{"compound": "clean bixbyite In2O3(111) surface", "system": "surface In atom (bonded to 6 O; 1.0 Å below the adsorbate-free surface's top heavy atom) beside reacted WF6 (split into F5W (on In and O) and F (on In)), adsorbed at an areal density of 0.56/nm²", "method": "PBEsol ΔSCF on r²SCAN+rVV10 geometries", "remark": "its lab check passed, but had no case like this; its calibration, in a metal, may not carry over; other products may be lower", "In 3d5/2 binding energy (referenced to the vacuum level of the adsorbate-free surface, calibrated to one measured line) [eV]": 449.38}
{"compound": "molybdenum silicide (MoSi2)", "space_group": "I4/mmm, no. 139", "system": "(001) cleavage through a layer of substitutional N on Si sites, C11b, N areal density 2.44 atoms/nm², i.e. 1 per 4 primitive cells of the cleavage plane, no net charge, cleavage between layers separated by 1.33 Å, symmetric Si termination", "method": "r²SCAN", "remark": "not checked against measurements", "W_sep(with N) − W_sep(pure) per N atom for rigid cleavage [eV]": -2.54, "critical cleavage stress σc for rigid separation [GPa]": 29.5, "relative change in peak traction with respect to the pure crystal [%]": -16.6}
{"compound": "TiAl3 intermetallic", "space_group": "I4/mmm, no. 139", "system": "cadmium-on-aluminum substitution, lowest-energy inequivalent site, rich limits bounded by the elemental phases or spontaneous vacancy formation, competing compounds not considered", "method": "r²SCAN", "remark": "not checked against measurements", "defect formation energy of dissolved Cd, Ti-rich chemical potentials, bulk Cd reference [eV]": 0.61, "defect formation energy of dissolved Cd, Al-rich chemical potentials, bulk Cd reference [eV]": 1.19}
{"compound": "boron diffusion along the coincidence-site-lattice interface between rhodium (111) and nitrogen-terminated TiN(111)", "system": "coincidence-site match of 16:13 surface cells, θ = 13.9°, TiN strain -0.4%, -0.4%", "method": "RPBE", "remark": "the same calculation in r2SCAN missed its lab check; an idealized interface", "ΔE_sub of B relative to the most stable B state there [eV]": 0.31, "relative energy of interstitial B, referenced to the most stable B state there [eV]": 0.00}
{"compound": "O(2×2)/Ru(0001) surface with hcp-site O at 1/4 ML coverage", "system": "N atom (bonded to 2 C and Si) of intact adsorbed SiH2(NEt2)2, adsorbed at an areal density of 0.57/nm²", "method": "r²SCAN+rVV10", "remark": "partly dissociated, with a bond stretched by over 18%; at best metastable, as a reacted form is lower; a bond of the surface opens", "length of the N–C bond [Å]": 1.47, "length of the N–Si bond [Å]": 1.71, "Δz above the uppermost heavy atom of the adsorbate-free surface [Å]": 2.0}
{"compound": "magnesium oxide (MgO)", "space_group": "Fm-3m, no. 225", "system": "gallium–scandium complex (Ga_Mg–Sc_Mg), charge +1, spin 1/2, about C2v symmetry, nucleus: Mg with 6 O at 2.02 to 2.15 Å, 4.38 Å from the atom with the most spin, mean of 2 alike", "method": "HSE06", "remark": "this charge is never the stable one; the isotropic part lacks core polarization", "²⁵Mg Fermi contact term a_iso [MHz]": -6.92, "axial component b of the ²⁵Mg hyperfine tensor (A∥ = A_iso + 2b) [MHz]": -0.37}
{"compound": "m-ZrO2", "system": "nickel-on-zirconium substitution, charge -2, spin 1, about C1 symmetry, nucleus: O with 2 Zr at 2.00 to 2.03 Å and 1 Ni at 2.04 Å, 2.04 Å from the atom with the most spin", "method": "r²SCAN on HSE06 geometries", "e²qQ/h for ¹⁷O [MHz]": -0.99, "Voronoi atomic spin population ρ [electrons]": 0.066}
{"compound": "amorphous In-Zn oxide (In:Zn = 5:1)", "system": "Zn atom (bonded to 5 O; 3.59 Å from the defect) at interstitial H (charge -1; as H on metal; nearest metals In at 1.9 Å, In at 2.0 Å, In at 2.9 Å, Zn at 3.1 Å and Zn at 3.4 Å)", "method": "r²SCAN", "remark": "not checked against measurements; a learned potential made the glass; usually not the lowest form at this charge; without the cell's charged background, about 0.2 eV higher per unit of positive charge; with the core hole its sign may differ", "initial-state Zn 1s core-level shift (CLS) from the mean Zn binding energy in the defect-free film [eV]": 0.07, "Zn 1s BE shift (initial state only, same atom, defective minus pristine) [eV]": -0.03}
{"compound": "monoclinic HfO2", "space_group": "P21/c, no. 14", "system": "magnesium interstitial, charge state +2", "method": "PBEsol", "Mg–O distance (4th nearest O atom) [Å]": 2.02, "Mg–O stretching force constant for the 4th nearest O atom [eV/Å²]": 3.7, "Mg–O distance (5th nearest O atom) [Å]": 2.10, "Mg–O stretching force constant for the 5th nearest O atom [eV/Å²]": 1.7, "minimum magnesium–hafnium separation r_min [Å]": 2.51, "Mg–Hf stretching force constant for the nearest Hf atom [eV/Å²]": 10.0}
{"compound": "nickel silicide (Ni3Si)", "space_group": "Pm-3m, no. 221", "system": "scandium-on-nickel substitution, chemical potentials bounded by the elemental phases or spontaneous vacancy formation, competing compounds not considered", "method": "RPBE on r²SCAN geometries", "remark": "not checked against measurements", "defect formation energy of dissolved Sc, Ni-rich chemical potentials, bulk Sc reference [eV]": 0.34, "defect formation energy of dissolved Sc, Si-rich chemical potentials, bulk Sc reference [eV]": -0.23}
{"compound": "niobium arsenide (NbAs)", "space_group": "I41md, no. 109", "system": "free-standing (001) slab, 2.95 nm thick,, thickness: 20 atomic layers, faces: nonequivalent, top termination: Nb, top-face adsorbate: N (ordered, 8.3 atoms/nm²), T: 300 K, current: in-plane <100> axis of lower conductance, projection: atomic spheres", "method": "r²SCAN", "relative contribution of atomic layer 6 from the top (arsenic) to the ballistic conductance [%]": 1.2, "relative contribution of atomic layer 7 from the top (niobium) to the ballistic conductance [%]": 7.0, "relative contribution of atomic layer 8 from the top (arsenic) to the ballistic conductance [%]": 0.7, "relative contribution of atomic layer 9 from the top (niobium) to the ballistic conductance [%]": 4.2, "relative contribution of atomic layer 10 from the top (arsenic) to the ballistic conductance [%]": 0.7, "relative contribution of atomic layer 11 from the top (niobium) to the ballistic conductance [%]": 4.7}
{"compound": "initially unpassivated InP(110) with oxygen adsorbed to an areal density of 8.2 atoms/nm²", "system": "removal of one surface atom as PO(g), 1.47 nm² surface cell", "method": "RPBE//r²SCAN+rVV10", "remark": "not checked against measurements; a rebuilt layer, which a real surface needn't reach; an upper bound", "energy cost of removal at the easiest site found, with any ligands abstracted from the surface [eV]": 4.04}
{"compound": "clean GaAs(111)A-2×2", "system": "reaction GaCl3(g) → GaCl2* + Cl* (dissociative adsorption; GaCl2 goes to the As atom and Cl to the Ga atom) at two bonded surface atoms (bare Ga and bare As), 1.66 nm² cell", "method": "HSE06-D3(BJ)//r²SCAN+rVV10", "remark": "not checked against measurements", "energy of adsorption before reaction, with negative values for bound states [eV]": -2.02, "E(product, best site found) − E(separated reactants) [eV]": -0.11}
{"compound": "the reaction Ni(EtCp)* → Ni* + (EtCp)* on Al-terminated NiAl(100)", "method": "rev-vdW-DF2", "remark": "this method puts whole depositions too far uphill", "energy of reaction with all species adsorbed separately [eV]": -0.03}
{"compound": "tantalum silicide (TaSi2)", "space_group": "P6222, no. 180", "system": "boron-on-silicon substitution", "method": "r²SCAN", "remark": "not checked against measurements", "formation energy relative to the most stable B site in the extreme Si-rich limit, where a native defect has zero formation energy [eV]": 1.48}
{"compound": "hydrogenated amorphous silicon, with 10% H (modelled as H12Si108)", "system": "reaction Si-H + CH3OH → Si-OCH3 + H2 of one molecule with one Si-H bond, at one 1.5 Å bond picked as typical, with the attacked Si bonded to H at 1.50, Si at 2.38, Si at 2.39 and Si at 2.41 Å, and the leaving H to 1 Si", "method": "PBE0-D3(BJ) on r²SCAN+rVV10 geometries", "remark": "barely checked against measurements; a learned potential made the glass; probably about 0.2 eV too low, to judge by coupled cluster on molecules", "barrier height from the molecule's lowest-energy configuration adjacent to the bond [eV]": 2.37}
{"compound": "reaction of WO2(OH)–OWO2OH (model compound for WO3) with HF and the H3O⁺ ion that cleaves the W–O linkage in water", "system": "explicit solvation by 3 extra waters, 1 molar etchant in preassociated form, bond from metal to entering group formed first", "method": "LC-ωPBE-D3(BJ)/SMD//B3LYP-D4", "remark": "this method missed its lab check; includes the metal's uptake of water; the metal may hold too few waters; forms with a further bridge, which can be much lower, were left out", "Gibbs energy change ΔG for forming the prereaction complex from the separated reactants at 25 °C [kJ/mol]": -26.4, "relative Gibbs energy of TS1 (W-F bond forming and H transfer, 25 °C, separated reactants taken as zero) [kJ/mol]": -7.0, "relative free energy of the pre-cleavage intermediate carrying a new non-aqua ligand on the metal (25 °C, sum of isolated reactants set to zero) [kJ/mol]": -62.0, "relative free energy of the product complex (PC) at 25 °C, with the sum of the isolated reactants set to zero [kJ/mol]": -41.6}
{"compound": "the aqueous oxidation of the Si-Ge bond of Si(GeH3)2(OH)-GeH3 (a cluster model of SiGe) by H2O2 with HCl", "system": "3 further explicit waters, etchant at 1 mol/L, its parts already together, multistep oxidation", "method": "LC-ωPBE-D3(BJ)/SMD//B3LYP-D4", "remark": "this method missed its lab check; a structure keeps a stray imaginary mode; ωB97M-V's barriers for Ge and SiGe are far above those from measured etch rates", "Δ‡G at 25 °C (greatest increase from the reactants or any preceding local minimum) [kJ/mol]": 122.8, "base-10 logarithm of the per-bond Eyring rate in s⁻¹ at 25 °C and a pre-associated etchant concentration of 1 mol L⁻¹": -8.7}
{"compound": "bare wurtzite ZnO(10-10)", "system": "reaction Ta(NMe2)5 → Ta(NMe2)4* + NMe2* (dissociative adsorption), 1.34 nm² cell", "method": "RPBE//r²SCAN+rVV10", "remark": "not checked against measurements; a structure isn't fully relaxed; charge probably enters the slab's conduction band, so it's sensitive to the k-mesh and method", "E(product, best site found) − E(separated reactants) [eV]": 0.24}
{"compound": "amorphous InZnO_x (In/Zn = 1/1)", "system": "O atom (of a hydroxyl; neighbours Zn at 2.18 Å (which has 5 O), In at 2.24 Å (5 O), In at 2.25 Å (5 O); H at 0.986 Å; 0.99 Å from the defect) at interstitial H (charge +1; as a hydroxyl; nearest metals Zn at 2.3 Å, Zn at 2.3 Å, Zn at 2.6 Å, In at 2.6 Å and In at 2.8 Å)", "method": "r²SCAN", "remark": "not checked against measurements; a learned potential made the glass; without the cell's charged background, about 0.2 eV higher per unit of positive charge; with the core hole its sign may differ", "initial-state O 1s core-level shift (CLS) from the mean O binding energy in the defect-free film [eV]": 0.57, "O 1s BE shift (initial state only, same atom, defective minus pristine) [eV]": 1.00}
{"compound": "Si–N bond cleavage in Si(CH3)(NH2)2-NHSiH3 (SiCN cluster model) by HF with H3PO4 in aqueous solution", "system": "extra explicit H2O: 3, etchant: 1 mol/L, preassociated, mechanism: associative", "method": "ωB97M-V/C-PCM//B3LYP-D4", "remark": "this method missed its lab check; in ωB97M-V/SMD it lies below a neighboring minimum, so is no barrier from that side", "ΔG of TS2 vs. separated reactants (H transfer, 25 °C) [kJ/mol]": -23.0}
{"compound": "cubic Y2O3", "system": "silicon–zirconium complex (Si_Y–Zr_Y), C1 geometry, q = -2", "method": "HSE06 at r²SCAN's lattice", "average distance between the defect Si atom and 2 neighboring O atoms [Å]": 1.786}
{"compound": "α-cristobalite SiO2(101) containing 4.9 Si–H bonds per nm²", "system": "O atom (in C5H9O2; bonded to C, and to Si of the surface; accepting an H bond from O) of reacted acetylacetone (enol) (turned into C5H9O2 (with H from the slab, on Si)), adsorbed at an areal density of 0.61/nm²", "method": "r²SCAN ΔSCF on r²SCAN+rVV10 geometries", "remark": "not checked against measurements; other products may be lower", "O 1s binding energy minus that of O bonded to C in gaseous acetylacetone [eV]": 0.34, "initial-state part of the O 1s shift (relative to O bonded to C in gaseous Hacac) [eV]": 0.86, "screening (final-state) part of the O 1s binding-energy shift vs. O bonded to C in gas-phase acetylacetone [eV]": -0.52}
{"compound": "HfO2:Ba (Pca2₁, 6.25% cation-site substitution, 3.12% of O sites vacant for charge balance)", "system": "uniform cation-plane-crossing switching path through Pbcm (oxygen crosses), (111) film, ε_biax = -2%, one quasirandom Hf30Ba2O62 cell", "method": "r²SCAN+rVV10", "remark": "this method missed its lab check; real films switch at far lower fields", "intrinsic coercive field from the maximum slope of the switching path, forward [MV/cm]": 16.2, "Ec,int from the path's maximum slope, backward direction [MV/cm]": 18.7}
{"compound": "a single Au adatom on Pt(100)", "method": "r²SCAN+rVV10", "d_min(adatom–Pt) at the saddle point of the lowest-energy hopping path [Å]": 2.57, "saddle-point height over the outermost atom of the clean surface, lowest-energy hopping path [Å]": 2.09, "q_Bader at the saddle point of the easiest hop [e]": -0.01, "magnitude of the adatom's Hirshfeld magnetic moment (spin only) at the easiest hop's transition state [μB]": 0.00}
{"compound": "Cu3Al intermetallic", "space_group": "Pmmn, no. 59", "system": "free-standing (100) slab, 1.47 nm thick,, 7-layer slab, cell setting with a shorter than b", "method": "PBEsol on rescaled r²SCAN geometries", "N(EF) [states/(eV atom)]": 0.353}
{"compound": "amorphous In-Ga-Zn oxide (In:Ga:Zn = 1:3:6)", "system": "O atom (bonded to 4 Zn at 1.94 to 2.03 Å), defect-free, quenched sample 6", "method": "HSE06 on r²SCAN geometries", "remark": "such values missed their lab check; a learned potential made the glass", "¹⁷O C_Q [MHz]": -3.13}
{"compound": "SrTiO3 in the amorphous state", "system": "reaction Sr-O + HF → Sr-F + H-O of one molecule with one Sr-O bond, at one 2.66 Å bond chosen for a low-lying TS, where the attacked Sr has 7 O neighbors and the leaving O has 1 Ti and 3 Sr, at 81°, 107° and 136° to the bond", "method": "r²SCAN+rVV10", "remark": "a learned potential made the glass; other bonds change too; the molecule falls apart with no barrier; the attacked bond doesn't fully break", "zero-point vibrational energy correction to the reaction energy (isolated molecule and bare glass as reactants) [eV]": 0.08}
{"compound": "amorphous phase of In-Ga-Zn-O with 2:1:3 cation stoichiometry", "system": "O atom (bonded to 3 In and 1 Ga; to 3 In without the defect; 3.70 Å from the defect) at interstitial H (charge -1; as a hydroxyl; nearest metals Zn at 2.5 Å, Zn at 2.5 Å, In at 2.7 Å, Ga at 2.7 Å and Zn at 3.2 Å)", "method": "LAK on r²SCAN geometries", "remark": "such values missed their lab check; a learned potential made the glass; it may ionize in a larger cell; metals trap two of the electrons, and in HSE06 such forms are almost never as stable as charge +1", "¹⁷O C_Q [MHz]": -1.84}
{"compound": "amorphous InZnO_x (In/Zn = 2/1)", "system": "O atom (bonded to 4 In; 2.96 Å from the defect) at interstitial H (charge +1; as a hydroxyl; nearest metals In at 2.6 Å, In at 2.7 Å, In at 2.7 Å, Zn at 2.8 Å and In at 2.9 Å)", "method": "HSE06 on r²SCAN geometries", "remark": "such values missed their lab check; a learned potential made the glass; includes a lasting rearrangement of the glass", "¹⁷O C_Q [MHz]": 2.89}
{"compound": "aqueous cleavage of the Si-H bond of SiH2(CH3)-H (a cluster model of hydrogen-rich SiC or SiCO) by HF", "system": "1 M etchant, +3 explicit H2O, direct reaction, no adduct formed", "method": "DLPNO-CCSD(T)/CBS//B3LYP-D4 plus ωB97M-V/SMD solvation", "remark": "this method missed its lab check; the change with temperature is unreliable", "log10 k (Eyring, per bond, k in s⁻¹, 80 °C, 1 M etchant)": -4.7}
{"compound": "CoAl intermetallic", "space_group": "Pm-3m, no. 221", "system": "uniaxial deformation normal to the (100) planes, Poisson effect suppressed", "method": "RPBE", "remark": "past the first instability in r2SCAN", "true tensile stress σ at ε = 30% [GPa]": 29.3, "true tensile stress σ at ε = 33% [GPa]": 30.3, "true tensile stress σ at ε = 36% [GPa]": 31.3, "true tensile stress σ at ε = 39% [GPa]": 32.1, "true tensile stress σ at ε = 42% [GPa]": 32.8, "true tensile stress σ at ε = 45% [GPa]": 33.4}